Calculated properties

ScSbSeTe2 (space group #160) by vdW-DF-C09 → volume 29 Å³/atom
tolbachite (CuCl2), 2D form, 1L by DFT (LDA) → net magnetic moment 0.0 μB/atom
SnPb3Se2Te2 (space group #139) by LDA (VWN) (remark: doubtful: it includes the strain energy of another functional's geometry) → energy of mixing from Pb2SeTe and Sn2SeTe in the P4/mmm structure -2.926 meV/atom
Cu3Ni (space group #221), (111)-oriented surface, 8.2-Å-thick slab by PET-OMat-S (machine-learned potential) → surface energy 1.6 J/m2
ordered BSi6.5Sn7.5 (space group #1), long dopant–dopant distance by LAK (remark: doubtful: it includes the strain energy of another functional's geometry) → interaction energy of the pair (negative for attraction) -0.048 eV
VCrMo2N4 (space group #164), (11-20)-oriented surface, 5.6-Å-thick slab by DFT-PBE (remark: doubtful) → density of states within about 0.2 eV of the Fermi level 0.684 states/eV per atom
ZnHgSTe (space group R3m) by DFT-r2SCAN → volume 27 Å³/atom
In3PAsSb (space group P3m1), (11-20) surface, 6.5 Å film by DFT-PBEsol → ionization energy 4.9 eV